crystal; space group; case; theory; energy relative to the unstrained cell [meV/atom]; mean in-plane stress, positive in tension [GPa]
InAlO3; R32, rhombohedral; (0001) in-plane biaxial strain of +1%, no out-of-plane cell relaxation; revPBE+D3(BJ); 3.448; 4.920